Simulation summary

With RPBE on rescaled r²SCAN geometries, we obtain for brittle cleavage along a (111) sheet of Pd solutes occupying Co lattice sites in CoSi$_2$ in Fm$\bar{3}$m (fluorite-type structure, 2.05 Pd per nm² or 1 per 4 primitive cells of the plane, neutral cell, cut between atomic planes 1.53 Å apart, with Si outermost on both sides) (remark: not checked against measurements) an E$_{seg}$ per Pd atom (bulk → relaxed cleavage surface, negative values weaken cohesion) of -0.60 eV, a relative change in relaxed W$_{sep}$ vs. the pure crystal of -7.3 % and a relaxed W$_{sep}$ (total for the two surfaces) of 2.43 J/m^2.